First-principles data

| Crystal | System | Method | Remark | Result |
|---|---|---|---|---|
| distorted, bare (100) slab of cubic TaN | I atom (bonded to Hf, and to Ta of the surface; one of 4 alike) of intact adsorbed HfI4, coverage 0.65 per nm² | r2SCAN+rVV10 | the thin slab distorts; the surface is metastable, as it has a lower form | internuclear distance of the iodine-hafnium bond 2.88 angstrom; interatomic distance of the I-Ta bond (adsorbate to substrate) 2.93 angstrom; height above the topmost non-hydrogen atom of the adsorbate-free surface 2.2 angstrom |
| pristine Mo(110) | band of the C-H stretch of CH bonded to two C and three Mo (mixed with the C-H stretch of CH bonded to two C, Mo and Pt; the higher in wavenumber of 2 such; one mode per cell) at the reacting site after the step Pt(MeCp)Me3 → Pt(MeCp)Me2* + Me*, 1.1 nm² cell | rev-vdW-DF2 | such values missed their lab check in r2SCAN+rVV10; other bonds also changed, which the equation doesn't show; the product may have lower forms | harmonic vibrational wavenumber ν̃ 2933 cm⁻¹ |
| a-GaZnO (Ga:Zn = 1:5) | O atom (neighbours Ga at 1.87 Å (which has 4 O), Zn at 1.99 Å (4 O), Zn at 2.01 Å (3 O), Zn at 2.05 Å (5 O); 3.15 Å from the defect) at an O vacancy holding one H (charge +1; as H on metal; the missing O was bonded to 2 Ga and 1 Zn; nearest metals Ga at 1.7 Å, Zn at 2.0 Å, Ga at 2.9 Å, Zn at 3.1 Å and Ga at 3.4 Å) | HSE06 on r2SCAN geometries | such values missed their lab check; a learned potential made the glass | ¹⁷O C_Q 1.77 MHz; η (EFG) 0.08 |
| Ce_Zn-doped Zn2SnO4 (P4122) at 12.5% site fraction, 3.1×10²¹ Ce/cm³ | periodic array of neutral dopants, site beside 4 O, at the undoped r2SCAN lattice, no spin-orbit coupling | HSE06 on r2SCAN geometries | this method missed its lab check | calculated energy gap change due to doping, between the band edges of host character -0.088 eV |
| aluminum nitride (AlN) | Ti atom occupying an Al lattice site, charge 0, spin 1/2, about Cs symmetry, nucleus: Ti with 4 N at 1.96 to 2.06 Å, part of the defect and with the most spin | PBEsol on HSE06 geometries | - | Voronoi spin population of the atom 0.790 electrons |
| H-capped Si0.5Ge0.5(100)-(2×1) surface (one H per dimer atom) in which 3.3 H per nm² have been exchanged for Cl | recoil ejection of SiCl from the surface, kick along the outward normal to the group SiCl as a whole, which has 2 Si-Si and 1 Si-Ge bonds to the surface and whose Si lies 2.00 Å below the highest atom, 1.22 nm² cell at 0 K | r2SCAN+rVV10 on r2SCAN geometries | not checked against measurements | rigid separation energy of neutral SiCl from the surface (no atoms relaxed) 6.49 eV |
| a-InGaO (In:Ga = 2:1) | O atom (neighbours Ga at 2.08 Å (which has 5 O), In at 2.17 Å (4 O), In at 2.25 Å (5 O), In at 2.32 Å (6 O); 3.05 Å from the defect) at an O vacancy (charge +2; the missing O was bonded to 3 In; nearest metals In at 2.3 Å, In at 2.6 Å, Ga at 2.9 Å, In at 3.3 Å and Ga at 3.4 Å) | r2SCAN ΔSCF | not checked against measurements; a learned potential made the glass; without the cell's charged background, about 0.2 eV higher per unit of positive charge | O 1s core-level binding energy shift relative to the O average in the defect-free film 0.02 eV |
| α-cristobalite SiO2(101) surface with 4.9 single silanol groups/nm² | reaction O-SnBr3* + NH3 → O-SnBr2(NH2)* + HBr (co-reactant's ligand exchange; following O-H* + SnBr4 → O-SnBr3* + HBr; the grafted Sn is bonded to one O of the surface), 1.63 nm² cell | r2SCAN+rVV10 | this method missed its lab check on barriers | activation energy from the adsorbed state 1.52 eV; transition state energy E_TS referenced to the non-interacting reactants 0.23 eV; E(TS) − E(adsorbed products) 0.01 eV; overall kinetic barrier (largest E_later − E_earlier over all pairs of states, counting desorption) 2.00 eV |
| atomic H adsorbed on Al/Cu-terminated θ-CuAl2(101) | - | RPBE//rev-vdW-DF2 | the same calculation in rev-vdW-DF2 missed its lab check | E_f [reference species: H2(g)] -0.17 eV |
| SiO2-on-Si3N4 structure | added Br atom (bonded to 1 Si at 2.20 Å; 3.1 Å into the amorphous Si3N4 from the interface) at a Si dangling bond (backed by three N) with added Br (charge 0; 2.6 Å into the amorphous Si3N4 from the interface) in a stack | PBEsol ΔSCF on HSE06 geometries | atoms' shifts narrowly missed their lab check; one small model of the interface | Br 3d5/2 core-level binding energy referenced to the a-Si3N4 VBM (calibrated against one experimental line) 69.10 eV |
| amorphous In-Zn oxide (In:Zn = 2:1) | O atom (bonded to 4 In; 2.56 Å from the defect) at an O vacancy holding two H (charge +2; as one H on metal and a hydroxyl; the missing O was bonded to 4 In; nearest metals In at 1.9 Å, In at 2.0 Å, In at 2.4 Å, In at 2.6 Å and In at 3.3 Å) | r²SCAN | such values missed their lab check; a learned potential made the glass; includes a lasting rearrangement of the glass | ¹⁷O C_Q 1.78 MHz; η (EFG) 0.33 |
| O-vacancy–Cl complex near the interface of HfO2 on SiO2 on Si(001) | 0.1 Å into the amorphous SiO2 from interface 1, the upper (001) face of Si against SiO2 | TASK | one site in one model; shallow levels aren't counted; the passivant doesn't stay bonded at the defect; its depth differs with its charge | equilibrium charge state for any Fermi level position in the Si gap -1 e |